DFT results

FeAlCu2S4 (I-4) by MVS => total magnetic moment per atom 0.62 μB/atom